Calculated properties

Calculations on Ag4AuZn10 (space group C2/m, No. 12) with r²SCAN yield a mean Bader atomic volume of silver of 18.7 Å³, a mean Bader atomic volume of gold of 21.9 Å³ and a mean Bader atomic volume of zinc of 14.6 Å³.

Calculations on ScPtAu2 (space group P4mm, No. 99) with r²SCAN yield a mean Bader atomic volume of scandium of 9.9 Å³, a mean Bader atomic volume of platinum of 21.1 Å³ and a mean Bader atomic volume of gold of 19.7 Å³.

With r²SCAN, we obtain for SrRh2B2N (space group I4/mmm, No. 139) a mean Bader atomic volume of strontium of 15.6 Å³, a mean Bader atomic volume of rhodium of 17.1 Å³, a mean Bader atomic volume of boron of 5.7 Å³ and a mean Bader atomic volume of nitrogen of 14.2 Å³.

Calculations on LaLuS3 (space group Cmcm, No. 63) with r²SCAN yield a mean Bader atomic volume of lanthanum of 20.6 Å³, a mean Bader atomic volume of lutetium of 13.7 Å³ and a mean Bader atomic volume of sulfur of 28.0 Å³.

With r²SCAN, we obtain for Ir3Au2In8 (space group Cmmm) a mean Bader atomic volume of iridium of 22.5 Å³, a mean Bader atomic volume of gold of 25.5 Å³ and a mean Bader atomic volume of indium of 19.0 Å³.

With r²SCAN, we obtain for Sc5MnCu4 (space group P4/mmm, No. 123) a mean Bader atomic volume of scandium of 11.8 Å³, a mean Bader atomic volume of manganese of 25.2 Å³ and a mean Bader atomic volume of copper of 22.5 Å³.

With r2SCAN+rVV10, we obtain for PdRe2O8 (space group P-3, No. 147) a mean Bader atomic volume of palladium of 13.7 Å³, a mean Bader atomic volume of rhenium of 12.0 Å³ and a mean Bader atomic volume of oxygen of 16.4 Å³.

With r²SCAN, we obtain for BaSr2 (space group I4/mmm, No. 139) a mean Bader atomic volume of barium of 53.5 Å³ and a mean Bader atomic volume of strontium of 63.4 Å³.

With r2SCAN+rVV10, we obtain for BaSnOS (space group Pbcm) a mean Bader atomic volume of barium of 27.3 Å³, a mean Bader atomic volume of tin of 29.1 Å³, a mean Bader atomic volume of oxygen of 15.5 Å³ and a mean Bader atomic volume of sulfur of 31.6 Å³.

With r2SCAN+U, we obtain for Rb5Pu2F12 (space group C2/m, No. 12) a mean Bader atomic volume of rubidium of 26.1 Å³, a mean Bader atomic volume of plutonium of 16.1 Å³ and a mean Bader atomic volume of fluorine of 16.0 Å³.

With r²SCAN, we obtain for NbRh4Zn3 (space group P4/mmm) a mean Bader atomic volume of niobium of 12.0 Å³, a mean Bader atomic volume of rhodium of 16.6 Å³ and a mean Bader atomic volume of zinc of 10.8 Å³.

With r²SCAN, we obtain for CaY2Ag3 (space group P4/mmm, No. 123) a mean Bader atomic volume of calcium of 15.3 Å³, a mean Bader atomic volume of yttrium of 17.1 Å³ and a mean Bader atomic volume of silver of 32.0 Å³.

With r²SCAN, we obtain for Mg2Pd4AuBi (space group R-3m, No. 166) a mean Bader atomic volume of magnesium of 5.8 Å³, a mean Bader atomic volume of palladium of 20.6 Å³, a mean Bader atomic volume of gold of 20.6 Å³ and a mean Bader atomic volume of bismuth of 22.0 Å³.

Calculations on Zr3Pd4Ge2Si2 (space group Immm, No. 71) with r²SCAN yield a mean Bader atomic volume of zirconium of 14.5 Å³, a mean Bader atomic volume of palladium of 17.8 Å³, a mean Bader atomic volume of germanium of 20.2 Å³ and a mean Bader atomic volume of silicon of 13.4 Å³.

With r²SCAN, we obtain for NbCoAl2 (space group P4/mmm) a mean Bader atomic volume of niobium of 18.2 Å³, a mean Bader atomic volume of cobalt of 19.9 Å³ and a mean Bader atomic volume of aluminum of 9.0 Å³.

Calculations on Ba2MgAu (space group Amm2, No. 38) with r²SCAN yield a mean Bader atomic volume of barium of 36.9 Å³, a mean Bader atomic volume of magnesium of 29.6 Å³ and a mean Bader atomic volume of gold of 50.8 Å³.